crystal & space group & method & remark & mixing energy relative to OsFe3B4 and OsNi3B4 in the Pm structure [meV per atom] \\
\hline
OsFeNi2B4 & Pm, #6 & DFT-PBEsol & doubtful: it includes the strain energy of another functional's geometry & -9.692 \\